Simulation summary

formula, symmetry, case, functional, formation enthalpy [eV atom⁻¹], observed
spinel-type potassium tetracyanocadmate, -, -, r2SCAN+D3, -0.12, -
AsS2Tl, P2_1/c, -, revPBE+D3, -0.29, -
Cu6La4MnS10, P-1, -, r2SCAN+rVV10, -1.45, -
RbH2PO4, I-42d, -, PBE+D3, -1.88, "formation enthalpy -1569.7 kJ/mol, or -2.0336 eV/atom (298 K)"
δ-aluminum oxyhydroxide, Pmn2_1, -, optB86b-vdW, -2.42, "AlO(OH) (boehmite, Cmcm): formation enthalpy -990.4 kJ/mol (298.15 K)"
α-PtZr, -, -, "PET-MAD (a learned potential that was trained on r2SCAN), at its own relaxed structure and not DFT's", -1.21, "formation enthalpy -190 kJ/mol, or -0.99 eV/atom"
FeLa4Sb2Se10, Pbcm, -, LDA, -1.29, -
magnesium tetraboride, Pnma, -, rVV10, -0.13, "formation enthalpy -25.1 kcal/mol (298 K, high-temperature equilibrium)"
chalcopyrite copper gallium diselenide, -, -, SCAN, -0.51, formation enthalpy -316.6 kJ/mol
beryllium bromide, Ibam, on the r2SCAN+rVV10 structure, RPA, -1.23, formation enthalpy -88.4 kcal/mol (298 K)
L10 HgPt, -, -, r²SCAN, -0.01, -
iridium(III) sulfide, Pbcn, -, rVV10, -0.40, formation enthalpy -58.4 kcal/mol (298 K)